At the HSE06 level, lithium vanadium titanium selenide (LiVTiSe4) (Cm) (remark: doubtful: it includes the strain energy of another functional's geometry) shows an enthalpy of formation of -1.26 eV/atom.

At the r2SCAN level, AgBS2(001) (P21) (14.2 Å thin film) (remark: doubtful: this method may have relaxed the cell to another structure than the given one) shows a theoretical band gap of 1.77 eV.

At the PBEsol level, a neutral F vacancy in LiBaAlF6 (P312) (27-atom cell, from the pure elements) shows an E_f of 6.63 eV.

According to r2SCAN+rVV10, CrCuMn2O4F4 (Immm) has an electronic DOS in a window of about ±0.4 eV centered on the Fermi energy of 0.298 states/eV per atom, a DOS spin polarization near EF of 94.37 %, a maximum spin magnetic moment on a single atom of 3.401 Bohr magnetons and a mixing energy relative to CuMnO2F2 and CrMnO2F2 in the Cmmm structure of 11.26 meV per atom.

According to LDA, a 2D form of platinum sulfide (PtS2) (R-3m) (2L) has a cleavage energy Ecl of 0.49 J/m^2.

According to LDA, Sb incorporated on the Pb sublattice (Sb_Pb) in intermetallic TiPdPb (F-43m) (1 out of 8) has a theoretical widest DOS gap near the Fermi level EF of 0.414 eV and a theoretical energy separation between the highest filled and lowest empty states of 0.000 eV.

At the r2SCAN level, intermetallic Ca2Zn3In (Cm) shows an electronic DOS in a window of about ±0.4 eV centered on the Fermi energy of 0.441 states/eV per atom.

According to r2SCAN, Ga5AlN3Sb3(010) (Cm) (11.1 Å thin film) has a CBM depth below vacuum of 3.91 eV.